Calculated properties

r2SCAN run on La2CoPt3Ge4 in C222, substitutional Au impurity at the Pt site (Au_Pt) (4-fold site), 1 in 9 finished: density of states within about 0.4 eV of the Fermi level = 0.479 states/eV per atom, spin polarisation near the Fermi level = -8.44 %, net spin moment of the cell = 4.557 μB, largest spin moment on one atom = 1.645 μB
HSE06 run on Mg2RuH6 in Fm-3m finished: lattice constant a = 6.587 Å, density = 3.619 g/cm³, mean distance to the nearest neighbour = 1.815 Å, shortest distance between two atoms = 1.668 Å
LDA run on Sc2CdS4 in Fd-3m, Sb substituting for S, 12.5% Sb finished: computed gap between filled and empty levels = 0.000 eV
HSE06 run on W2PtPd3(110) slab in Pmm2, 9.0 Å film finished: work function = 5.14 eV
PBEsol run on Ir3Rh in Pm-3m (remark: doubtful) finished: mean Fermi velocity = 5.760 10⁵ m/s
r2SCAN run on Y2Pd2Ga3 in C2/m, neutral vacancy on the Ga sublattice (V_Ga) (6-fold site), 28-atom cell finished: mean outward shift of the defect site's first shell of neighbours = -0.043 Å, largest shift of a host atom = 0.203 Å
r²SCAN-L run on VRuIr6 in P4/mmm, neutral Ir-on-Ru antisite defect (Ir_Ru), 32-atom cell, from the pure elements (remark: doubtful: it includes the strain energy of another functional's geometry) finished: formation energy = 0.17 eV
HSE06 run on RbAgBr3 in I4/m, neutral vacancy on the Ag sublattice (V_Ag) (site 1 of 2), 30-atom cell finished: density of states within about 0.4 eV of the Fermi level = 0.219 states/eV per atom
PBEsol run on Hg2STe in I-42d, Se substituting for S, 1 in 8 finished: substitution energy = -0.04 eV
LDA run on Ti5Mo in P-1 finished: density of states within about 0.2 eV of the Fermi level = 1.275 states/eV per atom
r2SCAN run on GaO in Imm2 finished: volume = 15.3 Å³/atom
r2SCAN run on Bi2Se3O10 in C2/c, substitutional As impurity at the Se site (As_Se) (3-fold site), 1 in 6 finished: net spin moment of the cell = 1 μB, largest spin moment on one atom = 0.169 μB
r2SCAN run on ZrNbTa2Ge2 in P4mm finished: lattice constant a = 3.808 Å, lattice constant c = 7.414 Å, density = 10.68 g/cm³, mean distance to the nearest neighbour = 2.725 Å, mean distance from Ge to its 9 nearest neighbours = 2.765 Å
r2SCAN run on Rb2Au2SeTe(010) slab in Amm2, 14.0 Å film (remark: doubtful: the cells may differ in a second way, such as a distortion that only some of them made, so their differences needn't come from the stated change) finished: computed band gap = 2.17 eV
r²SCAN+D3(BJ) run on Sr2P in Fd-3m finished: formation energy = -1.03 eV/atom
r2SCAN run on TiCoAl in Cmcm finished: density of states within about 0.2 eV of the Fermi level = 0.604 states/eV per atom